DFT results

PBEsol on rescaled r²SCAN geometries run on W (tungsten) (space group Pm-3n, cubic), Cl interstitial defect, under 1 bar of Cl2, if no compound forms (remark: not checked against measurements) finished: common logarithm of the equilibrium Cl-to-host atom ratio in solid solution at 100 °C = -82.6, common logarithm of the equilibrium Cl-to-host atom ratio in solid solution at 400 °C = -48.1, common logarithm of the equilibrium Cl-to-host atom ratio in solid solution at 800 °C = -32.1
rev-vdW-DF2//r²SCAN+rVV10 run on hydroxylated monoclinic HfO2 (-111) with terminal OH, bridging OH and H2O densities of 2.3, 2.3 and 2.3 nm⁻² respectively, reaction O-H* + AlMe2(OiPr) → O-AlMe(OiPr)* + CH4 (first ligand exchange), 1.31 nm² cell (remark: not checked against measurements; other bonds change too) finished: adsorption energy prior to reaction, negative for binding = -2.06 eV
r²SCAN+rVV10//rev-vdW-DF2 run on surface reaction hfac(ads) + H2O2(ads) → Hhfac(ads) + OOH(ads) on Cu(111), Hhfac: hexafluoroacetylacetone (enol), hfac: hexafluoroacetylacetonate (remark: not checked against measurements) finished: ΔE_rxn (species adsorbed separately) = 0.17 eV
RPBE on rescaled r²SCAN geometries run on Ti5Si3 (space group P63/mcm), S migration by the interstitial mechanism (remark: not checked against measurements; a lower path may have been missed) finished: activation barrier for 3D migration neglecting zero-point vibrational energy = 5.76 eV, ZPE-corrected 3D migration barrier (ZPE from r2SCAN) = 5.74 eV